Simulation summary

## orthorhombic IrAu2Pt2O5 (Pmn21)
r2SCAN meta-GGA results
cell volume per atom: 12.5 Å3/atom